amorphous SiO2 with 4.1×10¹⁴ OH/cm², reaction O-[C4H12NSi]* + MoO2Br2 → O-MoOBr2(O[C4H12NSi])* at a full inhibitor layer of bis(dimethylamino)dimethylsilane (bound by SiMe2(NMe2)2 + H* → SiC4H12N* + C2H7N; 2.1 per nm²), cell footprint 1.45 nm², gas pressure set to 10 Pa by transition-state theory on HSE06-D3(BJ)//r2SCAN+rVV10 (remark: not checked against measurements; one patch of a glass that a learned potential made; the slab has a lower form; with estimated vibrations) -> log10 of the rate constant from the adsorbed state in s⁻¹ at 400 °C 1.1
W (110), bare, reaction Mo(CO)6 → Mo(CO)5* + CO* at a full inhibitor layer of bis(dimethylamino)dimethylsilane (bound by SiMe2(NMe2)2 → SiC4H12N* + C2H6N*; 1.3 per nm²), less one molecule per cell,, cell footprint 1.48 nm², gas pressure set to 10 Pa by transition-state theory on optB88-vdW//r2SCAN+rVV10 (remark: not checked against measurements; an unconfirmed saddle; with estimated vibrations) -> log10 of the rate constant from the adsorbed state in s⁻¹ at 250 °C 12.1
amorphous Al2O3 with 7.2×10¹⁴ OH/cm², reaction O-[C4H12NSi]* + WF6 → O-WF5* + [C4H12NSi]F at a full inhibitor layer of bis(dimethylamino)dimethylsilane (bound by SiMe2(NMe2)2 + H* → SiC4H12N* + C2H7N; 1.8 per nm²), cell footprint 1.11 nm², gas pressure set to 10 Pa by transition-state theory on rev-vdW-DF2//r2SCAN+rVV10 (remark: not checked against measurements; an unconfirmed saddle; one patch of a glass that a learned potential made; the slab has a lower form; with estimated vibrations) -> log10 of the rate constant from the adsorbed state in s⁻¹ at 400 °C 1.0
amorphous HfO2 with 6.7×10¹⁴ OH/cm², reaction O-H* + HfCp2Me2 → O-Hf(C5H5)2Me* + CH4 (HfCp2Me2 = bis(cyclopentadienyl)dimethylhafnium) at a full inhibitor layer of aniline (bound by aniline + OH* → C6H6N* + H2O; 4.2 per nm²), less one molecule per cell,, cell footprint 1.19 nm², gas pressure set to 10 Pa by transition-state theory on ωB97M-V//r2SCAN+rVV10 (remark: not checked against measurements; one patch of a glass that a learned potential made; with estimated vibrations) -> log10 of the rate constant from the adsorbed state in s⁻¹ at 250 °C -9.0
NH2/NH-terminated amorphous Si3N4 (4.3 NH2/nm², 4.3 NH/nm²), reaction N-H* + MoO2Cl2 → N-MoO2Cl* + HCl at a full inhibitor layer of HCOOH (bound by HCOOH + NH2* → CHO2* + NH3; 4.3 per nm²), cell footprint 1.16 nm², gas pressure set to 10 Pa by transition-state theory on rev-vdW-DF2//r2SCAN+rVV10 (remark: not checked against measurements; an unconfirmed saddle; its edge-sharing tetrahedra may be unusually reactive; one patch of a glass that a learned potential made; the slab has a lower form; with estimated vibrations) -> log10 of the rate constant from the adsorbed state in s⁻¹ at 400 °C 5.0
bare Ru(0001), reaction [C2H3O2]* + Ru(EtCp)(NC4H4) → EtCp* + [C2H3O2]Ru(NC4H4)* (Ru(EtCp)(NC4H4) = (ethylcyclopentadienyl)(pyrrolyl)ruthenium) at a full inhibitor layer of acetic acid (bound by AcOH → C2H3O2* + ½ H2; 7.6 per nm²), 1.57 nm² cell, gas at 10 Pa by transition-state theory on optB88-vdW//r2SCAN+rVV10 (remark: not checked against measurements; from a constrained structure, not a true saddle; with estimated vibrations) -> log10 of the rate constant from the adsorbed state in s⁻¹ at 250 °C -63.2
TiN(100) (clean surface), reaction [C8H10N]* + Ru(EtCp)2 → EtCp* + [C8H10N]Ru(EtCp)* (Ru(EtCp)2 = bis(ethylcyclopentadienyl)ruthenium) at a full inhibitor layer of N,N-dimethylaniline (bound by PhNMe2 → C8H10N* + ½ H2; 2.2 per nm²), cell footprint 1.78 nm², gas pressure set to 10 Pa by transition-state theory on optB88-vdW//r2SCAN+rVV10 (remark: not checked against measurements; from a constrained structure, not a true saddle; its electronic state is in doubt; with estimated vibrations) -> log10 of the rate constant from the adsorbed state in s⁻¹ at 250 °C -52.4